Computed values

Crystal, Functional, "d_TS(Ru-H), breaking bond [angstrom]", TS imaginary mode frequency with a frozen slab (absolute value) [cm^-1], net charge on the adsorbate at the saddle point (Bader partitioning) [e], ΔE_ZPE‡ for the forward reaction [eV]
the reaction RuH(PF2)(PF3)* → Ru(PF2)(PF3)* + H* on Ru(0001), rev-vdW-DF2, 2.51, 300, -0.41, -0.06